Q: What does PBEsol give for the Al(Ga) defect (site 2 of 5) in Ba₂CuGa₇ (Cmm2) (1 in every 21 substituted)?
A: The substitution energy is 0.33 eV.

Task: estimate the r2SCAN result for the Sb(Nb) defect (site 1 of 2) in CoNb₃S₆ (P6₃22) (1 in every 12 substituted) (remark: doubtful: a missing or small moment may come from starting with too little spin, or none).
Answer: substitution energy 5.50 eV

Task: estimate the mBEEF result for the Ga(Pt) defect (next to 5 S and 1 Se) in Pt₄S₃Se₃Te₂ (P1) (1 in every 8 substituted) (remark: doubtful: it includes the strain energy of another functional's geometry).
Answer: substitution energy -0.43 eV

Task: estimate the r2SCAN result for the Mn(Fe) defect in Fe₂KLaO₆ (P4/mmm) (1 in every 8 substituted).
Answer: substitution energy -1.62 eV

Task: estimate the r2SCAN result for the P(Te) defect in MgTe₄Y₂ (I4₁/amd) (1 in every 16 substituted).
Answer: substitution energy 1.86 eV

Q: What does PBEsol give for the Zr(Ti) defect in Cu₄In₂MnTi (P4/mmm) (1 in every 4 substituted)?
A: The substitution energy is -0.25 eV.

Q: What does HSE06 give for the Nb(V) defect in Ni₉Sc₂V (P4/mmm) (1 in every 4 substituted) (remark: doubtful: it includes the strain energy of another functional's geometry)?
A: The substitution energy is -0.52 eV.

Q: What does PBEsol give for Mg substituting for Sb in LiCu2SbSe4 (I-42m) (1 in 4)?
A: The substitution energy is -0.82 eV.

Task: estimate the AM05 result for the Ir(Cu) defect in delafossite CuInO₂ (R3̄m) (1 in every 13 substituted) (remark: doubtful: it includes the strain energy of another functional's geometry).
Answer: substitution energy 3.15 eV

Q: What does PET-OMAD-S (machine-learned potential) give for the Sn(In) defect in As₆BGa₄In (P4̄m2) (1 in every 4 substituted)?
A: The substitution energy is 0.42 eV.

Q: What does r2SCAN give for the Au(Ta) defect in O₅Ta₂ (Cmmm) (1 in every 8 substituted)?
A: The substitution energy is 13.13 eV.

Task: estimate the HSE06 result for the Cr(Ca) defect in CaGe₂O₅ (P1̄) (1 in every 4 substituted) (remark: doubtful: it includes the strain energy of another functional's geometry).
Answer: substitution energy 3.52 eV